DFT results

formula; space group; theory; total (electronic + ionic) dielectric constant
hexagonal trisodium phosphide; P6₃/mmc; DFT (r2SCAN); 12.3